HSE06+SOC predicts that conduction electrons in SrCaZnAs2 (space group Cmc21, No. 36) has a Seebeck coefficient (1e+18 cm⁻³ doping, 600 K) of -485 μV/K, a Seebeck coefficient (1e+19 cm⁻³ doping, 600 K) of -291 μV/K and a Seebeck coefficient (1e+20 cm⁻³ doping, 600 K) of -124 μV/K. r²SCAN+SOC predicts that holes in BaNb2V2O11 (space group R-3m) has a Seebeck coefficient (1e+18 cm⁻³ doping, 600 K) of 739 μV/K, a Seebeck coefficient (1e+19 cm⁻³ doping, 600 K) of 541 μV/K, a Seebeck coefficient (1e+20 cm⁻³ doping, 600 K) of 346 μV/K and a Seebeck coefficient (1e+21 cm⁻³ doping, 600 K) of 180 μV/K. HSE06+SOC predicts that electrons in CdBeS2 (space group P-4m2) has a Seebeck coefficient (1e+18 cm⁻³ doping, 600 K) of -408 μV/K, a Seebeck coefficient (1e+19 cm⁻³ doping, 600 K) of -217 μV/K and a Seebeck coefficient (1e+20 cm⁻³ doping, 600 K) of -73 μV/K. r²SCAN+SOC predicts that holes in Ba3W2O9 (space group R-3m) has a Seebeck coefficient (1e+18 cm⁻³ doping, 600 K) of 840 μV/K, a Seebeck coefficient (1e+19 cm⁻³ doping, 600 K) of 642 μV/K, a Seebeck coefficient (1e+20 cm⁻³ doping, 600 K) of 444 μV/K and a Seebeck coefficient (1e+21 cm⁻³ doping, 600 K) of 246 μV/K. r²SCAN+SOC gives holes in AgCoS2 (space group R-3m) (remark: The undoped crystal's own electrons and holes change the coefficient by 10 μV/K or more up to 10¹⁹ per cm³ at 600 K and up to 10²⁰ at 900 K, and the second set's often at heavier doping and lower temperature too. Those values, of which some even have their sign reversed, hang on the gap, and on giving electrons and holes the same relaxation time. r2SCAN usually makes a gap too narrow. HSE06 gives these bands a gap of 1.23 eV) a Seebeck coefficient (1e+18 cm⁻³ doping, 600 K) of -106 μV/K, a Seebeck coefficient (1e+19 cm⁻³ doping, 600 K) of 487 μV/K, a Seebeck coefficient (1e+20 cm⁻³ doping, 600 K) of 327 μV/K and a Seebeck coefficient (1e+21 cm⁻³ doping, 600 K) of 146 μV/K. r²SCAN+SOC predicts that mobile holes (h⁺) in Ti(PO4)F (space group C2/c, No. 15) has a Seebeck coefficient (1e+18 cm⁻³ doping, 600 K) of 819 μV/K, a Seebeck coefficient (1e+19 cm⁻³ doping, 600 K) of 620 μV/K, a Seebeck coefficient (1e+20 cm⁻³ doping, 600 K) of 422 μV/K and a Seebeck coefficient (1e+21 cm⁻³ doping, 600 K) of 225 μV/K. r²SCAN+SOC predicts that conduction electrons in InAsSe (space group Pnma, No. 62) (remark: The undoped crystal's own electrons and holes change the coefficient by 10 μV/K or more up to 10¹⁸ per cm³ at 900 K, and the second set's often at heavier doping and lower temperature too. Those values hang on the gap, and on giving electrons and holes the same relaxation time. r2SCAN usually makes a gap too narrow. HSE06 gives these bands a gap of 1.22 eV) has a Seebeck coefficient (1e+18 cm⁻³ doping, 600 K) of -469 μV/K, a Seebeck coefficient (1e+19 cm⁻³ doping, 600 K) of -275 μV/K and a Seebeck coefficient (1e+20 cm⁻³ doping, 600 K) of -112 μV/K. r²SCAN+SOC predicts that conduction electrons in Mg3WO6 (space group P21/c, No. 14) has a Seebeck coefficient (1e+18 cm⁻³ doping, 600 K) of -740 μV/K, a Seebeck coefficient (1e+19 cm⁻³ doping, 600 K) of -541 μV/K, a Seebeck coefficient (1e+20 cm⁻³ doping, 600 K) of -345 μV/K and a Seebeck coefficient (1e+21 cm⁻³ doping, 600 K) of -159 μV/K.